Crystal; Symmetry; System; Method; Remark; Result
Si-terminated fluorite CoSi2(111) with an ordered adlayer of one H atom per primitive surface cell; -; termination with the outermost layer 0.77 Å above the (Co) layer beneath it, primitive surface unit cell; r2SCAN; the layer's order was imposed; "mean Co-H bond length between added atoms and substrate 1.59 Å; mean Si-H bond length between added atoms and substrate 1.71 Å"
isolated system of one neutral neon atom and one neutral scandium atom; -; lowest potential curve found, separated-atom asymptote set to zero; scalar-relativistic LDA; not checked against measurements; "interatomic potential at 2.6 Å 0.045 eV; interatomic potential at 2.8 Å 0.013 eV; interatomic potential at 3 Å -0.008 eV; interatomic potential at 3.25 Å -0.023 eV"
N-adsorbed Ni(100) (θ = 16.7 N/nm², initially adsorbate-free surface); -; reaction N(g) → N(surface), lateral cell area of 0.96 nm²; rev-vdW-DF2//r²SCAN+rVV10; "r2SCAN+rVV10 missed its lab check; a rebuilt layer, which a real surface needn't reach; its electronic state is in doubt"; cumulative average reaction energy up to this coverage, starting from zero -5.52 eV
Hf0.5Zr0.5O2, polar orthorhombic phase (Pca21); -; (111) epitaxial film, biaxial strain of -2%, alloy modelled by one Hf16Zr16O64 SQS, spatially uniform switching via a tetragonal structure; HSE06 on r²SCAN+rVV10 geometries; -; calculated energy band gap (at the transition state) 6.04 eV
Nb; Im-3m; Al on Nb's site next to a vacancy of Nb, in the lowest form on its migration path; r2SCAN; "a rival form or path lies close; the same calculation in PBEsol missed its lab check"; "lowest eigenvalue of the elastic dipole tensor (positive for lattice expansion) -12.7 eV; intermediate eigenvalue of the elastic dipole tensor (positive for lattice expansion) -12.7 eV; maximum eigenvalue of the elastic dipole tensor P_ij (positive = expansive) -9.2 eV"
amorphous 2:1:2 indium-gallium-zinc oxide; -; "O atom (bonded to 2 Ga and 2 Zn; 2.83 Å from the defect) at an O vacancy holding two H (charge +2; as one H on metal and a hydroxyl; the missing O was bonded to 3 In and 1 Ga; nearest metals Ga at 1.8 Å, In at 2.3 Å, In at 2.5 Å, In at 2.5 Å and Ga at 3.6 Å)"; HSE06 on r²SCAN geometries; "such values missed their lab check; a learned potential made the glass; the sign means little, as η is near 1"; ¹⁷O C_Q 2.69 MHz
LuCuSn; P63/mmc, #194; at the r2SCAN equilibrium geometry; LAK + Boltzmann transport with a constant mean free path; not checked against measurements; "transverse orbital magnetoresistance Δρ/ρ at Bλ = 100 T nm (averaged over three axes) 1.2 %; transverse orbital magnetoresistance Δρ/ρ at Bλ = 1000 T nm (averaged over three axes) 43 %; longitudinal Lorentz-force magnetoresistance Δρ/ρ_0 (three-axis mean, B × mean free path = 100 T nm) 0.32 %; longitudinal Lorentz-force magnetoresistance Δρ/ρ_0 (three-axis mean, B × mean free path = 1000 T nm) 7.1 %"
reaction 2 Ni(Me-amd)2(g) + SiH4(g) → Ni2Si(s) + 2 HMe-amd(g) + 2 CH3NCCH2(g) + 2 CH2NH(g) + 2 H2(g); -; HMe-amd: N,N'-dimethylacetamidine, Me-amd: N,N'-dimethylacetamidinate; ωB97M-V with measured sublimation enthalpies and rev-vdW-DF2's formation energy of the solid; this method missed its lab check; reaction enthalpy at 298 K 0.62 eV
gas-phase reaction Ru(iPr-amd)3 + H2O → Ru(OH)(iPr-amd)2 + HiPr-amd; -; iPr-amd: N,N'-diisopropylacetamidinato; transition-state theory on PBE0-D3(BJ); "not checked against measurements; the saddle lies below the separated products; the barrier from the reactants' complex may be much higher"; "base-10 logarithm of the per-molecule reaction rate in s⁻¹ at 200 °C and p(co-reactant) = 100 Pa -5.6; base-10 logarithm of the per-molecule reaction rate in s⁻¹ at 300 °C and p(co-reactant) = 100 Pa -4.3; base-10 logarithm of the per-molecule reaction rate in s⁻¹ at 400 °C and p(co-reactant) = 100 Pa -3.3"
Si(100) 2×1 with both atoms of every dimer bearing one Br; -; "etch step (*Si)2SiBr2 → the surface without it + SiBr2(g) (SiBr2 leaving; once the site has reacted with 1 HBr), lateral cell area of 1.18 nm²"; HSE06-D3(BJ)//r²SCAN+rVV10 with a ωB97M-V cluster correction; "not checked against measurements; includes the strain of a crowded layer"; ΔE to the adsorbed final state, prior to desorption 1.83 eV
w-Al0.75Sc0.25N:Ga with Ga at 8.33% of cation sites; -; (0001) film under -1% biaxial strain, one quasirandom Al32Sc12Ga4N48 supercell, lowest of the unconstrained polarization-reversal paths found, 48 f.u. reversed; HSE06 on r²SCAN+rVV10 geometries; -; calculated energy band gap (at the transition state) 4.55 eV
zinc-blende GaP; F-43m, #216; Ru_Ga defect, total spin moment of 0 μB in the +1 charge state and 1 μB in the 0 charge state; DD-r²SCAN; "from an extrapolated curve; such barriers missed their lab check, and real ones can be far lower"; classical electron-capture energy barrier from the crossing of the configuration-coordinate curves, initial charge +1 1.96 eV
MoOI2 adsorbate on the silicon-terminated (112) face of tetragonal-phase MoSi2; -; -; rev-vdW-DF2; "this method missed its lab check; some starts fell apart, so it may be short-lived"; "energy of adsorption (negative = exothermic) -4.60 eV; formation energy w.r.t. Mo(s) + HI(g) + H2O(g) + H2(g) -3.65 eV"
bare Mo(110); -; "surface Mo atom (bonded to 10 Mo, and to F of the adsorbate; 0.1 Å above the adsorbate-free surface's top heavy atom; one of 3 alike) beside intact adsorbed HfF4, coverage 0.89 per nm²"; r²SCAN+rVV10; -; "length of the shortest molybdenum–molybdenum bond 2.68 Å; maximum Mo–Mo bond length 3.20 Å; surface–adsorbate Mo–F bond length 2.19 Å"
InGaZnO4 (amorphous); -; "O atom (bonded to 1 In, 2 Ga and 1 Zn; 3.53 Å from the defect) at an O vacancy holding one H (charge +1; as H on metal; the missing O was bonded to 1 In, 1 Ga and 1 Zn; nearest metals Ga at 1.7 Å, Zn at 2.1 Å, In at 2.3 Å, Zn at 2.8 Å and Zn at 3.0 Å)"; r2SCAN; "such values missed their lab check; a learned potential made the glass"; "¹⁷O C_Q -3.39 MHz; EFG tensor asymmetry 0.56"
isolated system of one neutral rubidium atom and one neutral bismuth atom; -; different orbitals for different spins, lowest state found; scalar-relativistic r²SCAN; -; "expectation value of S² at a separation of 0.8 Å 0.00; expectation value of S² at a separation of 0.9 Å 0.00; expectation value of S² at a separation of 1 Å 0.00; expectation value of S² at a separation of 1.1 Å 0.00; expectation value of S² at a separation of 1.2 Å 0.00; expectation value of S² at a separation of 1.3 Å 0.00"